First-principles data

## platinum nickel silver oxide (PtNi₂Ag₃O₆) (C2/m)
DFT (PBEsol) results
incompressibility: 158 GPa